GeS₂Tl (Pnma, No. 62), nitrogen atom occupying a sulfur lattice site (N_S), site 8d at 0.16 0.5 0.65, in the growth that favours it most
functional: r²SCAN+rVV10 with HSE06 band edges
defect formation energy at the valence band maximum (q = +1): 2.32 eV
defect formation energy at the valence band maximum (q = 0): 2.44 eV
defect formation energy at the valence band maximum (q = -1): 3.03 eV

BaF₄Mg (Cmc2₁, No. 36), (110) surface plane, F-terminated, with Ba beneath, from the bulk band edges
functional: HSE06
ionization energy: 8.52 eV

Ti6Ga2O (Fm-3m), (111) surface, ending in Ti3Ga over Ti3Ga, from the bulk band edges
functional: HSE06
CBM depth below vacuum: 4.36 eV

D019 Co₃Pt, (101̄0) surface plane, Pt-terminated, with Co beneath
functional: r²SCAN
magnetic moment within the atomic spheres of the uppermost Pt atoms: 0.38 μB
magnetic moment within the atomic spheres of the uppermost Co atoms: 2.12 μB

Au₂F₈Pd (P2₁/c, No. 14), (101̄) surface plane, F-terminated, with AuF₂ (out of AuF₃), F (out of AuF₃) and Pd beneath
functional: r²SCAN
vertical relaxation of surface fluorine (negative towards the centre of the slab): 0.10 Å

orthorhombic Bi₂CaO₉Ta₂
functional: r²SCAN with HSE06 band edges
p-type doping limit above the VBM: 1.38 eV
depth of the n-type pinning level below EC: 1.07 eV

BN (F4̄3m, No. 216), Pdᵢ migration, zinc-blende, net charge 0
functional: r²SCAN
energy barrier for three-dimensional migration: 2.34 eV

B₂CPd₂Y (I4/mmm, No. 139), (001) surface plane, terminated by half a plane of Pd, with B beneath
functional: r²SCAN
work function φ: 4.18 eV

Ga₄O₉Sr₃ (P1̄, No. 2), chlorine atom occupying an oxygen lattice site (Cl_O), site 2i at 0.3 0.64 0.91
functional: HSE06
trap level Et − Ev (−/+): 3.73 eV
trap depth Ec − Et (−/+): 0.96 eV

beta-B₂O₃, interstitial boron (Bᵢ)
functional: r²SCAN with HSE06 band edges
remark: further charges may be stable
0–0 transition energy for electron capture starting from charge state +2: 6.00 eV
Franck-Condon shift dFC for capture of an electron by a center of charge +2: 2.85 eV
photoluminescence peak energy for radiative recombination of a conduction-band electron with the defect in charge state +2: 3.16 eV
PL FWHM (300 K, electron capture, initial charge +2): 1.06 eV

Mg₂O₈Pt₃ (C2/m, No. 12), aluminum atom occupying a magnesium lattice site (Al_Mg), in equilibrium with the phases into which the crystal would decompose
functional: r²SCAN with HSE06 band edges
defect formation energy at the valence band maximum (q = +1): 0.44 eV
defect formation energy at the valence band maximum (q = 0): 2.34 eV
defect formation energy at the valence band maximum (q = -1): 4.68 eV

CrO₆Sr₂Ta (Fm3̄m, No. 225), (111) surface plane, terminated by half a plane of Cr, with SrO₃ beneath, from the bulk band edges
functional: HSE06
ionization energy: 4.74 eV